According to r2SCAN with semicore states, an O atom (bonded to 1 In and 2 Ga at 1.87 to 2.29 Å) in amorphous InGaZnO4 (quenched structure 4, no defects) (remark: such values missed their lab check; a learned potential made the glass) has a ¹⁷O C_Q of 4.84 MHz.